First-principles data

## ordered In0.4Ga0.6P (space group I-4m2)
HISS+SOC results
calculated VBM–CBM gap: 2.27 eV
observed: In0.4Ga0.6P (alloy, F-43m): optical gap 1.85 eV (continuous film 3-3.5 nm thick on GaP(111), made by In ion implantation and annealing, optical absorption edge extrapolation)

## A15 Ta3Au (space group Pm-3n), under uniaxial strain of -0.5% in the [001] direction
DFT-LDA results
calculated VBM–CBM gap: 0.00 eV
observed: unstrained Ta3Au (A15, Pm-3n): band gap 0 eV (a metal, no gap)

## Hf3PtS3Se5 (space group P3m1)
DFT-LDA results
remark: doubtful: the gap is so narrow that the bands may be crossed or inverted
calculated VBM–CBM gap: 0.11 eV

## W2CrSe4Te2 (space group P3m1), -3.6% strain along [0001], no Poisson relaxation
GW (G0W0 from HSE06) results
remark: not the ground state; doubtful: the differences between the cells may be largely numerical noise or rounding
calculated VBM–CBM gap: 0.92 eV

## Sr2AuO4 (space group I4/mmm), at the lattice parameters of Sr2CuO4
HISS results
calculated VBM–CBM gap: 0.00 eV

## Ba4ZnCd (space group Cmmm), -3% biaxial strain in the (001) plane
hybrid DFT (HSE06) results
calculated VBM–CBM gap: 0.00 eV

## chalcopyrite AgGaS2 (space group I-42d), +1.2% uniaxial strain along [110]
hybrid DFT (HSE06) results
calculated VBM–CBM gap: 2.23 eV
observed: unstrained AgGaS2 (I-42d): band gap 2.73 eV

## Li2InGaS4 (space group I-4)
DFT (PBEsol) results
calculated VBM–CBM gap: 2.53 eV

## PbZn4S2Se3 (space group R3m)
hybrid DFT (HSE06) results
calculated VBM–CBM gap: 1.34 eV

## ZrHf2Ru (space group P4mm), at the lattice parameters of ZrTa2Ru
optPBE-vdW results
calculated VBM–CBM gap: 0.00 eV

## Fe3PtB2 (space group Fmm2)
DFT-LDA results
calculated VBM–CBM gap: 0.00 eV

## RbCuZnSe2 (space group Cmme)
hybrid DFT (HSE06) results
calculated VBM–CBM gap: 2.80 eV